Calculated properties

| Formula | Symmetry | Case | Theory | Remark | Result |
|---|---|---|---|---|---|
| Mn8Al7As | Cmmm | intermediate pair | DFT-PBEsol | - | density of states within about 0.4 eV of the Fermi level 0.967 states/eV per atom; spin polarisation near the Fermi level -75.33 %; net spin moment of the cell 24.95 μB; largest spin moment on one atom 1.718 μB |
| Mg4RhCu3 | P4/mmm | neutral H interstitial, 32-atom cell | TM | - | density of states within about 0.4 eV of the Fermi level 0.384 states/eV per atom |
| Au3GaAl2 | P21/m | neutral Ga interstitial, 24-atom cell | hybrid DFT (HSE06) | - | density of states within about 0.4 eV of the Fermi level 0.183 states/eV per atom |
| Ca2PtAu | Amm2 | neutral Ca-on-Au antisite, 24-atom cell | GAM | - | density of states within about 0.4 eV of the Fermi level 0.465 states/eV per atom |
| Ge9S9AsSe8 | - | 2D sheet, closely spaced impurity pair | DFT (LDA) | - | density of states within about 0.4 eV of the Fermi level 0.074 states/eV per atom |
| VTa4NbC6 | P3m1 | vanadium-site Mn, site fraction 1/4 | DFT (r2SCAN) | - | density of states within about 0.4 eV of the Fermi level 0.346 states/eV per atom; spin polarisation near the Fermi level 7.53 %; net spin moment of the cell 5.024 μB; largest spin moment on one atom 2.900 μB |
| rhombohedral BaBiO3 | - | Bi-site Cu (site 2 of 2), site fraction 1/6 | DFT-PBEsol | doubtful: the moment doesn't fit the electron count, so bands are partly filled on this k-mesh | density of states within about 0.4 eV of the Fermi level 0.151 states/eV per atom; spin polarisation near the Fermi level -14.11 %; net spin moment of the cell 0.652 μB; largest spin moment on one atom 0.428 μB |
| 1T-TiTe2 | P-3m1 | Te-site Ge, site fraction 1/18 | rVV10 | - | density of states within about 0.4 eV of the Fermi level 0.563 states/eV per atom |
| Ti4C3O | Cmmm | C-site Ge (site 2 of 2), site fraction 1/12 | DFT-PBEsol | - | density of states within about 0.4 eV of the Fermi level 0.346 states/eV per atom |
| Ta2NbB6 | P-31m | - | r2SCAN+SOC | - | density of states within about 0.4 eV of the Fermi level 0.310 states/eV per atom |
| Ti2Mo3Si4 | P21/c | Ge substituting for Si (next to 4 Mo, 1 Si and 4 Ti), 1 in 16 | DFT-PBEsol | - | density of states within about 0.4 eV of the Fermi level 0.711 states/eV per atom |
| NbW3S2Se6 | Imm2 | neutral Se-on-S antisite, 24-atom cell | rVV10 | - | density of states within about 0.4 eV of the Fermi level 0.369 states/eV per atom |
| gamma-TiCu | P4/nmm | Ti-site Mn, site fraction 1/16 | DFT (r2SCAN) | - | density of states within about 0.4 eV of the Fermi level 0.581 states/eV per atom; spin polarisation near the Fermi level 7.03 %; net spin moment of the cell 2.151 μB; largest spin moment on one atom 3.725 μB |
| NbRhCo4 | F-43m | Co-site Zn, site fraction 1/16 | hybrid DFT (HSE06) | doubtful: the cells may be in different spin or electronic states, so their differences needn't come from the stated change | density of states within about 0.4 eV of the Fermi level 0.326 states/eV per atom; spin polarisation near the Fermi level -35.31 %; net spin moment of the cell 28.96 μB; largest spin moment on one atom 2.139 μB |
| Mg4RhGa | I4/mcm | - | DFT (r2SCAN) | - | density of states within about 0.4 eV of the Fermi level 0.353 states/eV per atom |
| CuI3 | P-1 | neutral Cu-site vacancy, 32-site supercell | hybrid DFT (HSE06) | - | density of states within about 0.4 eV of the Fermi level 0.417 states/eV per atom |
| Hf5Ti2C3N4 | R3m | - | r2SCAN+SOC | doubtful: the average over energy may be far from the value at the Fermi level itself, and can even change the other way | density of states within about 0.4 eV of the Fermi level 0.267 states/eV per atom |
| Ta6TiC7 | R-3m | - | DFT-PBEsol | - | density of states within about 0.4 eV of the Fermi level 0.304 states/eV per atom; shear modulus (Hill average) 229.9 GPa; Young's modulus (Hill average) 560.1 GPa; elastic constant C11 627.8 GPa; elastic constant C12 164.2 GPa; elastic constant C13 204.5 GPa |
| Sr2Pd4As3 | C2 | neutral As vacancy (4-fold site), 36-atom cell | DFT (r2SCAN) | - | density of states within about 0.4 eV of the Fermi level 0.427 states/eV per atom |
| Ta5WC6 | C2/m | neutral Ta vacancy (site 2 of 3), 36-atom cell | hybrid DFT (HSE06) | - | density of states within about 0.4 eV of the Fermi level 0.198 states/eV per atom |
| ordered Hf1.5Zr0.5Rh | P4mm | Hf-site Ta (next to 5 Hf, 4 Rh and 4 Zr), site fraction 1/12 | r2SCAN+SOC | - | density of states within about 0.4 eV of the Fermi level 0.681 states/eV per atom |
| TiNb4WC4 | P-1 | Sc substituting for Ti, 1 in 4 | DFT-PBEsol | - | density of states within about 0.4 eV of the Fermi level 0.394 states/eV per atom |
| ordered SrMg0.25Zn0.75 | Pmm2 | neutral Mg on the Sr site (next to 7 Zn), 32-site supercell | r2SCAN+rVV10 | - | density of states within about 0.4 eV of the Fermi level 0.800 states/eV per atom |
| CuInCrS4 | Imma | Cu-site Ag, site fraction 1/4 | DFT-PBEsol | - | density of states within about 0.4 eV of the Fermi level 0.555 states/eV per atom; spin polarisation near the Fermi level 52.24 %; net spin moment of the cell 8.408 μB; largest spin moment on one atom 2.426 μB |